Calculated properties

According to SevenNet-0 (machine-learned potential), ordered Sn₀.₂₅Ge₀.₅Si₀.₂₅O₂ (No. 71) (under uniaxial strain of +3% in the [001] direction) has a strain-induced change in total energy of 8.418 meV per atom and a uniaxial tensile stress (negative in compression) of 8.587 GPa.
According to DFT (PBEsol), ordered Ga₀.₇₅Al₀.₂₅As (No. 160) (under uniaxial strain of +2% in the [11̄00] direction) has a strain-induced change in total energy of 3.089 meV per atom and a uniaxial tensile stress (negative in compression) of 2.182 GPa.
At the DFT (PBEsol) level, GaIn₂PAs₂ (No. 156) (under uniaxial strain of +2% in the [0001] direction) shows a strain-induced change in total energy of 3.295 meV per atom and a uniaxial tensile stress (negative in compression) of 2.116 GPa.
At the DFT (PBEsol) level, Li2Si2O5 (Ccc2) (+1% biaxial strain in the (001) plane) shows a strain-induced change in total energy of 1.052 meV per atom and an avg. in-plane stress (+ = tension) of 1.804 GPa.
At the DFT (r2SCAN) level, Hf2TiGeO8 (Cm) (+1% biaxial strain in the (001) plane, other dimensions held) (remark: doubtful) shows a strain-induced change in total energy of 2.985 meV per atom.
At the CHGNet 0.3.0 (machine-learned potential) level, cadmium metastannate (No. 155) ((112̄0) biaxial strain, ε_∥ = +1.6%, ε_⊥ = 0) shows a strain-induced change in total energy of 4.757 meV per atom and an avg. in-plane stress (+ = tension) of 3.604 GPa.
According to MACE-MPA-0 (machine-learned potential), Si7C4Ge3 (Imm2) (-3% biaxial strain in the (001) plane) (remark: doubtful: it relaxed to a cell whose proportions differ from the given one's by over 8%) has a strain-induced change in total energy of 12.18 meV per atom and an avg. in-plane stress (+ = tension) of -4.662 GPa.
At the DFT (r2SCAN) level, SnSi₂CGe₂ (No. 8) ((001) in-plane biaxial strain of +2.4%) shows a strain-induced change in total energy of 11.97 meV per atom and an avg. in-plane stress (+ = tension) of 4.227 GPa.
At the SevenNet-l3i5 (machine-learned potential) level, NiAs-type molybdenum mononitride (No. 194) ((0001) biaxial strain, ε_∥ = +1%, ε_⊥ = 0) shows a strain-induced change in total energy of 4.470 meV per atom and an avg. in-plane stress (+ = tension) of 6.874 GPa.
At the PET-OMAD-S (machine-learned potential) level, C₃Si₂ (No. 160) ((0001) biaxial strain, ε_∥ = +1.5%, ε_⊥ = 0) shows a strain-induced change in total energy of 7.619 meV per atom and an avg. in-plane stress (+ = tension) of 8.085 GPa.
At the DFT (PBEsol) level, orthorhombic perovskite strontium hafnium oxide (No. 62) ((001) in-plane biaxial strain of +3.6%) (remark: doubtful) shows a strain-induced change in total energy of 29.53 meV per atom.
According to PET-OMAD-S (machine-learned potential), Sn₂CSi₅ (No. 35) (under uniaxial strain of -2% in the [100] direction) has a strain-induced change in total energy of 3.085 meV per atom and a uniaxial tensile stress (negative in compression) of -2.203 GPa.
At the GFN1-xTB (tight binding) level, fluorite-type nickel disilicide (+2.25% [001]/[110] shear strain) shows a strain-induced change in total energy of 0.333 meV per atom and a τ_shear of 0.352 GPa.
According to DFT (PBEsol), zinc metaphosphate (No. 9) ((001) in-plane biaxial strain of +1%) has a strain-induced change in total energy of 0.515 meV per atom and an avg. in-plane stress (+ = tension) of 0.896 GPa.
According to hybrid DFT (HSE06), ordered Ga₀.₅Al₀.₅Sb₀.₇₅As₀.₂₅ (No. 160) ((112̄0) biaxial strain, ε_∥ = +1%, ε_⊥ = 0) (remark: doubtful: it includes the strain energy of another functional's geometry) has a strain-induced change in total energy of 6.351 meV per atom.
According to PET-OMat-S (machine-learned potential), cubic perovskite barium metatitanate (+2.25% [001]/[110] shear strain) has a strain-induced change in total energy of 2.489 meV per atom and a τ_shear of 2.684 GPa.